DFT results

crystal  symmetry  case  functional  remark  result
rutile TiO₂  P4₂/mnm  Kᵢ  r2SCAN with HSE06 band edges  a lower state may be missing; a further charge may be stable  highest thermodynamically stable charge state 1 e; lowest charge state that is stable 0.00 e
Re₂Al  I4/mmm  0.2 at.% Re-rich  PBEsol + dilute-defect thermodynamics  the same calculation in r2SCAN missed its lab check on diffusion in compounds; the path's top is no true saddle, so the barrier is a little low  Q_eff(V_Re, ⟂ c, 300 °C) = E_f + Em 5.25 eV
zinc-blende SiGe  -  Vac(Si), an ordered alloy, charge -1, spin 3/2, about Td symmetry, nucleus: Si with 4 Ge at 2.40 to 2.41 Å, 6.17 Å from the atom with the most spin, mean of 12 alike  PBEsol on HSE06 geometries  the isotropic part lacks core polarization  isotropic ²⁹Si hyperfine parameter A_iso -3.73 MHz; anisotropic ²⁹Si hyperfine constant b (A∥ = a + 2b) -0.69 MHz
the gas-phase dissociation Si(iBu)F2 → SiF2 + iBu  -  -  B2GP-PLYP-D3(BJ)//ωB97X-D3(BJ)  not checked against measurements  energy required to break the bond at T = 0 K 1.67 eV
rutile TiO₂/SnO₂ (100) superlattice  -  2 and 1 cation planes in turn, stress-free, space group Pnn2, the ideal rutile cell's axes  PBEsol  the same calculation in r2SCAN+rVV10 missed its lab check; the rutile cell can't hold a distortion that may lower it; functionals disagree on how polar it is; the cell is polar, so this may be a frozen ferroelectric's response; undoped rutile TiO2 comes out much too soft  frequency of the soft mode polarized along a 222 cm⁻¹; b-axis soft-mode frequency 211 cm⁻¹; soft TO mode frequency for E ∥ c 112 cm⁻¹; fraction of the a-axis ionic permittivity due to the soft mode 0.53; fraction of the b-axis ionic permittivity due to the soft mode 0.45; ratio of the soft-mode dielectric strength to the ionic permittivity along c 0.53
Ru/θ-CuAl₂(110) (Al termination, 1 adatom/cell)  -  cut with its top layer 1.35 Å above the next (Al) layer, termination variant 1, 163 Å² surface cell  LAK + Boltzmann transport  the same calculation in r2SCAN missed its lab check on pure metals  surface diffuseness 1 − p (0 = fully specular) 0.646; dρ/d(1/t) per surface in the thick-film limit, averaged over transport directions 8.68 μΩ cm nm; resistivity size-effect coefficient per surface, Δρ × t, thick-film limit, transport along [001] 7.60 μΩ cm nm; resistivity size-effect coefficient per surface, Δρ × t, thick-film limit, transport along [11̄0] 9.76 μΩ cm nm; defect cross-section for diffuse scattering 41.5 Å²; Δ(ρd) at 1 defect/nm², relative to the clean surface 5.58 μΩ cm nm
HfO₂ in the monoclinic P21/c phase, Nb substituting on 6.25% of cation sites and N on 3.12% of anion sites  -  fully relaxed, single Hf₃₀Nb₂O₆₂N₂ SQS  LDA  -  mean static dielectric constant at fixed strain 18.4; lowest principal clamped static permittivity ε^S 14.7; intermediate principal value of the clamped static dielectric tensor 19.5; largest principal static dielectric constant at fixed strain 21.0
gaseous CCl2Br⁺  -  singlet, cation of: bromodichloromethyl radical  ωB97X-D3(BJ)  -  C(center)–Cl(ligand) distance 1.640 Å; C-Br internuclear distance 1.801 Å; Br–C–Cl interatomic angle 120 degrees; bond angle ∠(Cl–C–Cl) 120 degrees
intermediate of the gas-phase silylation Rh(CH2CHCHCH2)Cp + SiH4 → Rh(CH2CHCHCH2)(SiH3) + CpH  -  singlet, whose only reacting bonds are the old Rh-C and the new Rh-Si, off the path  r2SCAN-D4//ωB97X-D3(BJ)  not checked against measurements  ΔH(298 K) relative to separated reactants -34.6 kJ/mol
S at the Σ5 (310)[001] symmetric tilt grain boundary of Ir (fcc)  -  interstitial, 1.07 solute atoms/nm²  r2SCAN + Landauer transport  this method missed its lab check on pure metals' clean boundaries; may not be converged  excess specific resistance relative to the clean boundary -0.015 fΩ m²; ASR (area-specific resistance) 0.775 fΩ m²; average reflection probability R 61.3 %; G/A (Landauer) 0.7913 ×10¹⁵ S/m²
gaseous SnFI  -  name: fluoroiodotin  ωB97M-V//ωB97X-D3(BJ)  -  E(cation//cation) − E(cation//neutral) -0.38 eV; negative-ion energy change on relaxing from the neutral's geometry -0.22 eV
amorphous InGaZnO4 of low density (5.53 g/cm³)  -  Ga atom (bonded to 4 O; 3.36 Å from the defect) at interstitial H (charge -1; as H on metal; nearest metals Ga at 1.5 Å, Ga at 2.5 Å, Ga at 2.6 Å, Zn at 3.2 Å and Ga at 3.4 Å)  LAK on r2SCAN geometries  such values missed their lab check; a learned potential made the glass; usually not the lowest form at this charge; includes a lasting rearrangement of the glass  gallium-71 quadrupolar coupling C_Q -21.7 MHz
OH-terminated α-cristobalite SiO₂(101), 4.9 single SiOH/nm²  -  reaction OH* + aniline → NHPh* + H2O (surface group's replacement), cell cross-section 1.63 nm² parallel to the surface  transition-state theory on HSE06-D3(BJ)//r2SCAN+rVV10  not checked against measurements  log10 of the surface reaction rate constant in s⁻¹, starting from the adsorbed state, at 300 °C -3.3; log10 of the surface reaction rate constant in s⁻¹, starting from the adsorbed state, at 400 °C -1.0
clean RuAl(110)  -  reacted WCl6 (split into Cl4W (on Al and Ru) and 2 × Cl (on Al and Ru)), adsorption density 1.00 nm⁻²  r2SCAN on r2SCAN+rVV10 geometries  other products may be lower  work function after adsorption 5.02 eV
monolayer MoS2, with one top S in 16 missing  -  etch step HBr(g) → Br (on 1 Mo) + H (on 2 Mo) (HBr splitting its H-Br bond, starting over Mo and S), simulation cell with a 1.40 nm² cross-section parallel to the surface  transition-state theory on r2SCAN+rVV10  not checked against measurements  common logarithm of the reaction frequency per free site in s⁻¹ at 25 °C, gas supplied at 1 Torr -0.4; common logarithm of the reaction frequency per free site in s⁻¹ at 250 °C, gas supplied at 1 Torr 1.1; common logarithm of the reaction frequency per free site in s⁻¹ at 600 °C, gas supplied at 1 Torr 2.2; log10 of the surface reaction rate constant in s⁻¹ at 25 °C, from the adsorbed state 4.8; log10 of the surface reaction rate constant in s⁻¹ at 250 °C, from the adsorbed state 8.1; log10 of the surface reaction rate constant in s⁻¹ at 600 °C, from the adsorbed state 9.9
F-containing amorphous Al₂O₃ (restructured, HF uptake of 5.4 molecules nm⁻²)  -  simulation cell with a 1.11 nm² cross-section parallel to the surface  r2SCAN+rVV10  a rebuilt layer, which a real surface needn't reach; one patch of a glass that a learned potential made  average net charge from Bader analysis per added F atom coordinated by 2 Al and located over 0.6 Å lower than at least one of them -0.91 e; mean fluorine–aluminum bond length for added fluorine that is 2-fold coordinated by aluminum and sits over 0.6 Å below at least one of those atoms 1.863 Å
YCuIn  P6̄2m  crystal structure from r2SCAN  r2SCAN + SOC  -  ballistic conductance per unit area across the (0001) plane 0.574 ×10¹⁵ S/m²; ballistic conductance per unit area across the (101̄0) plane 0.234 ×10¹⁵ S/m²; ballistic conductance per unit area across the (112̄0) plane 0.232 ×10¹⁵ S/m²; ballistic conductance per unit area across the (101̄1) plane 0.521 ×10¹⁵ S/m²
reaction SiF₂I* → SiF₂* + I* on Ru/Si-terminated CsCl-type RuSi(110)  -  -  optB88-vdW//rev-vdW-DF2  the same calculation in rev-vdW-DF2 missed its lab check  intrinsic activation energy of the surface step, from the adsorbed reactant 0.26 eV
gas-phase reaction MoO2Br2 + Si(OSiH3)3 → MoO2Br + SiBr(OSiH3)3  -  second reactant: a molecular model of an E′ centre, which is a threefold Si with an unpaired electron; surface modeled: silica  ωB97X-D3(BJ)  -  transition-state entropy at 298 K and 1 bar (relative to the separated reactants, doublet path) -206.7 J/(mol K); zero-point contribution to the transition-state enthalpy (relative to the separated reactants, doublet path) 3.2 kJ/mol
clean ruthenium (0001) surface  -  reaction HfI4 → HfI4* (between the inhibitors) at a full inhibitor layer of 3-hexyne (bound by hexyne → C6H9* + ½ H2; 3.2 per nm²), less one molecule per cell,, cell footprint 1.57 nm²  rev-vdW-DF2//r2SCAN+rVV10  not checked against measurements; the inhibitors move aside, over an unknown barrier  final-state energy with products adsorbed, relative to reactants at infinite separation -2.70 eV
amorphous HfO2 with 6.7 OH per nm²  -  reaction O-H* + ZrCl4 → O-ZrCl3* + HCl (first ligand exchange), 1.19 nm² cell  transition-state theory on rev-vdW-DF2//r2SCAN+rVV10  r2SCAN+rVV10 missed its lab check on barriers; one patch of a glass that a learned potential made; the saddle may be that of another motion  log10 of the surface reaction rate constant in s⁻¹, starting from the adsorbed state, at 100 °C -0.4; log10 of the surface reaction rate constant in s⁻¹, starting from the adsorbed state, at 200 °C 2.6; log10 of the surface reaction rate constant in s⁻¹, starting from the adsorbed state, at 300 °C 4.6; log10 of the surface reaction rate constant in s⁻¹, starting from the adsorbed state, at 400 °C 5.9
polar orthorhombic (Pca21) Hf₀.₅Zr₀.₅O₂ with Y on 12.5% of the cation sites and Nb on 12.5% of the cation sites  -  fully relaxed, single Hf₁₂Zr₁₂Y₄Nb₄O₆₄ SQS  r2SCAN+rVV10  -  Bader charge of Y (average) 2.25 e; Bader charge of Hf (average) 2.73 e; Bader charge of Zr (average) 2.69 e; Bader charge of Nb (average) 2.87 e; Bader charge of O (average) -1.34 e
non-crystalline Al₂O₃ on top of a single WSe₂ monolayer  -  model's 4 O atoms bonded to two Al and one H in the amorphous Al2O3 in a stack  PBEsol on HSE06+D3(BJ) geometries  atoms' shifts narrowly missed their lab check; one small model of the interface  mean initial-state O 1s binding energy shift relative to the average in the amorphous Al₂O₃ interior 1.12 eV; lowest initial-state shift ΔEB of the O 1s level relative to its mean in the interior of the amorphous Al₂O₃ 0.43 eV; highest initial-state O 1s CLS from the average line in the interior of the amorphous Al₂O₃ 1.70 eV
amorphous multicomponent oxide with In, Ga and Zn cations in a mole ratio of 1:3:6  -  mean spectrum of 8 random O atoms, melt-quench model no. 2, without defects, 1 eV smearing, energy calibration from the experimental ZnO peak position  r2SCAN with half a core hole  not checked against measurements; a learned potential made the glass  maximum cross section σ_max of the sole O K-edge absorption peak 1.08 Mb
the gas-phase dissociative ionization e⁻ + N2H2 → N2H⁺ + H + 2 e⁻  -  parent molecule: diazene  PBE0-D3(BJ)//ωB97X-D3(BJ)  -  Eth (thermochemical, 0 K) 10.99 eV
Si(100)-(2×1), with one OH and one H on each dimer, and every OH on the same side of the row  -  surface Si atom (bonded to H and 2 Si, and to C of the adsorbate; 1.4 Å below the adsorbate-free surface's top heavy atom) beside reacted butanal (inserted into a surface Si-Si bond), coverage 0.85 per nm²  r2SCAN on r2SCAN+rVV10 geometries  other products may be lower  Bader effective charge of silicon in the ground state 1.32 e; q_Bader(Si) with the core hole (hole charge included) -0.02 e
gaseous Te(vinyl)2⁺  -  doublet, cation of: divinyltellurium  ωB97X-D3(BJ)  -  Hirshfeld charge q(Te) 0.64 e; Hirshfeld charge on each vinyl ligand 0.18 e; Hirshfeld spin density on Te 0.68; Hirshfeld spin population on each vinyl ligand 0.16
breakdown of Rh(CO)₄* into Rh(CO)₃* and CO* on an Rh(111) surface carrying a preadsorbed O layer of 4.0 atoms per nm²  -  1.01 nm² of surface per periodic cell  r2SCAN+rVV10//rev-vdW-DF2  the same calculation in rev-vdW-DF2 missed its lab check on clean surfaces' barriers; a ligand is bound by another atom than usual; the layer rearranges into a higher form than its reference, and a lower one may exist; the search may have missed a lower arrangement of the layer; the slab's lower magnetic state isn't used  intrinsic activation energy of the surface step, from the adsorbed reactant 0.17 eV
bare monoclinic ZrO2(-111)  -  ordered monolayer of the sulfonic acid C18H38O3S (R-SO3H → RSO3* + H*, R = octadecyl, H* on a surface anion), 2.25 molecules per nm², 1 per cell  r2SCAN+rVV10 on rev-vdW-DF2 geometries  not checked against measurements  grafting energy per molecule from the vapour onto the ungrafted surface (favourable when negative) -4.72 eV
amorphous Si3N4 with 4.3 NH2 and 4.3 NH per nm²  -  reaction [C6H5S]* + MoO2Cl2 → Cl* + [C6H5S]MoO2Cl at a full inhibitor layer of benzenethiol (bound by PhSH + NH2* → C6H5S* + NH3; 3.4 per nm²), less one molecule per cell,, 1.16 nm² cell, gas at 10 Pa  transition-state theory on rev-vdW-DF2//r2SCAN+rVV10  not checked against measurements; its edge-sharing tetrahedra may be unusually reactive; one patch of a glass that a learned potential made; the slab has a lower form; with estimated vibrations  log10(r_net / s⁻¹) per site at 250 °C, competing reactions neglected -10.9; log10(r_net / s⁻¹) per site at 400 °C, competing reactions neglected -8.5; log10(r_net / s⁻¹) per site at 550 °C, competing reactions neglected -7.0
zincite (ZnO)  -  N(O)–Vac(Zn) complex, charge 0, spin 1/2, about C1 symmetry, nucleus: Zn with 3 O at 1.96 to 1.99 Å and 1 N at 1.99 Å, 1.99 Å from the atom with the most spin  r2SCAN on HSE06 geometries  this charge is never the stable one; the isotropic part lacks core polarization  isotropic part of the zinc-67 hyperfine coupling -17.9 MHz; axial hyperfine parameter b(⁶⁷Zn) (where A∥ = a + 2b) 2.62 MHz
clean tungsten (110) surface  -  reaction Hf(NMe2)4 → Hf(NMe2)3* + NMe2* (Hf(NMe2)4 = tetrakis(dimethylamido)hafnium) at a full inhibitor layer of butanal (bound by butanal → C4H7O* + ½ H2; 4.0 per nm²), less one molecule per cell,, cell footprint 1.48 nm²  optB88-vdW//r2SCAN+rVV10  not checked against measurements  apparent barrier (transition state vs. separated reactants) -0.73 eV; energy barrier with respect to the adsorbed state 0.57 eV; transition-state energy difference between the inhibited and uninhibited surfaces (inhibited − uninhibited, each at its best site) 2.23 eV; final-state energy with products adsorbed, relative to reactants at infinite separation -1.07 eV